DFT results

Compound, Case, Functional, Remark, Polar cation–anion off-centring along the film normal in cation layer 8 [Å]
(001)-oriented polar orthorhombic Hf0.5Zr0.5O2 (space group Pca2_1) between short-circuited oxygen-terminated IrO2(100) electrodes, "8 cation planes thick, ordered alloy, rutile IrO2 strained to fit the film, abrupt single-domain model, polarization counted from cubic fluorite, with 1/2 O added and 1/2 H added for each outermost cation at its top interface, polarized toward the top interface, planes counted from the interface that the polarization points away from", r2SCAN+rVV10, not checked against measurements, 0.39